Within HSE06, a neutral N vacancy (next to 6 Ta) in Ta2WCN2 (P3m1) (24-atom cell) is found to have a DOS within ~0.4 eV of EF of 0.199 states/eV per atom.